Q: What does PBE+D3 give for a freestanding sheet of beta-GaSe (2-layer)?
A: The E_vac − E_CBM is 3.94 eV.
As measured, GaSe (phase not stated) has an electron affinity of 3.35 eV.

Task: estimate the PET-MAD-S 1.6 (machine-learned potential) result for hexagonal close-packed Li (0001) (5.1 Å thick film).
Answer: surface energy per unit area 0.54 J/m^2

Task: estimate the PET-OMAD-S (machine-learned potential) result for BaSr3S4 (space group Pm-3m).
Answer: incompressibility 49 GPa

Task: estimate the PET-OMat-S+D3(BJ) (machine-learned potential) result for CsGaS2-mC16 (001) (5.5 Å thick film).
Answer: surface energy per unit area 0.45 J/m^2